DFT results

| Compound | Space group | Theory | Result | experimental value |
|---|---|---|---|---|
| MnFeCo2 | P4/mmm | r²SCAN | site magnetic moment (max.) 3.25 μ_B; net magnetization 2.33 T; absolute DOS spin polarization at E<sub>F</sub> 20 %; energy advantage of parallel spin alignment over the best alternative arrangement 254 meV per magnetic atom | - |
| Co<sub>4</sub>KO<sub>8</sub> | P6<sub>3</sub>/mmc, hexagonal | r²SCAN | crystallographic density D<sub>x</sub> 3.86 g/cm³; decomposition energy (negative if stable) 62 meV atom⁻¹; cohesive energy of the solid 4.57 eV per atom; total DOS at the Fermi energy 0.31 per eV per atom | - |
| Mo<sub>2</sub>O<sub>8</sub>RaSr | P-3m1, trigonal | HSE06 | calculated minimum direct band gap 6.16 eV; crystallographic density D<sub>x</sub> 4.21 g/cm³; decomposition energy (negative if stable) 41 meV atom⁻¹ | - |
| LiScTe<sub>2</sub> | P-3m1, trigonal | HSE06 | calculated minimum direct band gap 2.09 eV | - |
| HgNa<sub>2</sub>S<sub>2</sub> | I4/mmm, tetragonal | r2SCAN+rVV10 | formation energy from the elements -0.89 eV per atom | - |
| VOCl2 | Imm2 | r²SCAN | crystallographic density D<sub>x</sub> 2.91 g/cm³; decomposition energy (negative if stable) -41 meV atom⁻¹; cohesive energy of the solid 4.46 eV per atom | VOCl2 (Immm): density = 2.88 g/cm³ (293 K, pycnometry) |
| FeMnRbSe<sub>3</sub> | C222<sub>1</sub>, orthorhombic | r²SCAN | atomic volume 28.2 Å³ per atom | - |
| Be<sub>2</sub>N<sub>2</sub>Sr | I4/mcm, tetragonal | r2SCAN+rVV10 | crystallographic density D<sub>x</sub> 3.78 g/cm³; decomposition energy (negative if stable) -121 meV atom⁻¹; cohesive energy of the solid 5.13 eV per atom | - |
| RbGd3Cu2O6 | R-3m | GGA-PBE | atomic volume 16.9 Å³ per atom | - |
| F<sub>7</sub>LuTe | P-1, triclinic | r2SCAN+D4 | crystallographic density D<sub>x</sub> 5.68 g/cm³ | - |
| LaSbTe | Pnma | rev-vdW-DF2 | atomic volume 30.9 Å³ per atom | - |
| CLaMo<sub>2</sub>Si<sub>2</sub> | P4/mmm, tetragonal | r²SCAN | formation energy from the elements -0.51 eV per atom | - |